Computed values

crystal & method & remark & thermochemical reaction threshold ΔE(0 K) [eV] \\
\hline
the gas-phase ion-pair formation e⁻ + CH3I → CH2I⁺ + H⁻ + e⁻ & PBE0-D3(BJ)//ωB97X-D3(BJ) & not checked against measurements & 12.02 \\